Computed values

1. AsCsO3 (No. 64): DFT-r2SCAN electronic permittivity by r2SCAN 2.43
2. magnesium beryllium selenide (MgBe4Se5) (No. 82): DFT-r2SCAN electronic permittivity by r2SCAN 5.34
3. anti-bixbyite Mg3P2: DFT-r2SCAN electronic permittivity by r2SCAN 6.41
4. cesium potassium hafnium oxide (Cs3KHf2O6) (No. 11): DFT-r2SCAN electronic permittivity by r2SCAN 3.18
5. Be2C3Si2 (No. 119): DFT-r2SCAN electronic permittivity by r2SCAN 6.84
6. indium gallium phosphide (InGa2P3) (No. 36): DFT-r2SCAN electronic permittivity by r2SCAN 9.26
7. B4F25Mg2Sb3 (No. 1): DFT-r2SCAN electronic permittivity by r2SCAN 2.22
8. GaPS2Se2 (No. 5): DFT-r2SCAN electronic permittivity by r2SCAN 5.99
9. BaS2SeSn (No. 62): DFT-r2SCAN electronic permittivity by r2SCAN 8.11
10. GeVO4F (P21/m): DFT-r2SCAN electronic permittivity by r2SCAN 3.86
11. Li2CaSe2 (P-3m1): DFT-r2SCAN electronic permittivity by r2SCAN 4.54
12. thallium indium gallium iodide (TlInGaI3) (No. 11): DFT-r2SCAN electronic permittivity by r2SCAN 7.83
13. β-NaO3V (No. 62): DFT-r2SCAN electronic permittivity by r2SCAN 3.33
14. Ca2Mg(CO3)3 (P31c): DFT-r2SCAN electronic permittivity by r2SCAN 2.63
15. Al3LiSb2Si (No. 156): DFT-r2SCAN electronic permittivity by r2SCAN 11.32
16. MgCd3Ge2Te3Se3 (R3m): DFT-r2SCAN electronic permittivity by r2SCAN 12.01